First-principles data

With r²SCAN, we obtain for aluminum orthophosphate (AlPO4) (space group I-4, tetragonal) a VB1–VB2 splitting of 0.00 eV.